DFT results

At the HSE06+D3(BJ) level, TeOF2 [Pca2_1, no. 29] (remark: without LO-TO splitting) shows an ω_max(Γ) of 783 cm-1.
At the OFR2 level, HfInZn [P4/nmm, no. 129] shows a D(E) averaged from about 0.2 eV below to about 0.2 eV above EF of 0.549 states/eV per atom.
At the AM05 level, Ta3Nb5AlGaGe2 [P1] shows a formation energy from the elements of -0.34 eV per atom.
According to DFT (PBEsol), Hg3SSe2 [Cc, no. 9] has a Debye temperature (elastic) of 151.2 K.